DFT results

Crystal; Space group; System; Theory; Remark; Shortest Ta-Al distance (among the unstrained crystal's neighbours, at the highest stress) [Å]; Longest Ta-Al distance (among the unstrained crystal's neighbours, at the highest stress) [Å]; Shortest Al-Al distance (among the unstrained crystal's neighbours, at the highest stress) [Å]; Longest Al-Al distance (among the unstrained crystal's neighbours, at the highest stress) [Å]
tantalum trialuminide (TaAl3); I4/mmm; D0₂₂, uniaxial tension along [111], other stresses relaxed; r²SCAN; past the first instability in r2SCAN; 2.66; 3.43; 2.59; 3.40